Computed values

| crystal | symmetry | method | result |
|---|---|---|---|
| W2AlSi3 | P4mm | DFT-r2SCAN | density ρ 9.60 g/cc; energy above the lowest-energy combination of other phases 7 meV/atom; cohesive energy (E_coh) 5.86 eV atom⁻¹; density of states at the Fermi level 0.32 per eV per atom |
| V3Ni5B12 | Pm | DFT-r2SCAN | volume per atom 8 Å³/atom |
| LiAlSi2N4 | Pc, monoclinic | DFT-r2SCAN | calculated Eg 5.2 eV |
| YMgAl intermetallic | Imma, orthorhombic | DFT-PBE | calculated Eg 0.0 eV |
| K2FeAuI6 | P21/c | r²SCAN+rVV10 | density ρ 4.99 g/cc; energy above the lowest-energy combination of other phases 79 meV/atom; cohesive energy (E_coh) 2.68 eV atom⁻¹ |
| cesium zirconium telluride CsZrTe2 | P63/mmc, hexagonal | DFT-r2SCAN | max. atomic moment 0.51 Bohr magnetons; saturation magnetic polarisation Js 0.00 T; abs(P(EF)) 0.0 %; energy change from FM to the most stable non-FM ordering -2 meV per magnetic atom |
| Co2F7 | P21 | DFT-r2SCAN | formation energy per atom -2.0 eV atom⁻¹ |
| cesium strontium mercury antimonide CsSrHgSb | F-43m, cubic | r²SCAN+rVV10 | density ρ 6.14 g/cc; energy above the lowest-energy combination of other phases 134 meV/atom; cohesive energy (E_coh) 2.22 eV atom⁻¹ |